Computed values

| compound | symmetry | functional | result |
|---|---|---|---|
| Ti5Ir | Cmmm | SevenNet-l3i5 (machine-learned potential) | volume 16.4 Å³ per atom |
| B₂Al₂NAs₂P | P1 | SCAN | calculated band gap 0.36 eV |